## ordered YSc₂In₀.₅Ga₀.₅C (space group #139)
r2SCAN+D3(BJ) results
mixing enthalpy with respect to P4/mmm YSc₂InC and P4/mmm YSc₂GaC: 3.499 meV atom⁻¹